PBE predicts that PbCdSSe [P3m1, #156] (+1% strain along the [11-20] axis, no transverse cell relaxation) has a calculated Eg (direct) of 0.737 eV.
PBEsol predicts that Mg2Zn2SeTe3 [Pm] (+3% biaxial strain in the (001) plane) has a calculated band gap of 0.62 eV.
PET-MAD-S 1.6 (machine-learned potential) gives Sn2GeSi2 [R3m] (-1% biaxial strain in the (0001) plane) a volume of 26.1 Å^3/atom.
LDA gives PbHfCSn [P3m1, #156] (remark: doubtful: it includes the strain energy of another functional's geometry) an E_form of 0.34 eV per atom.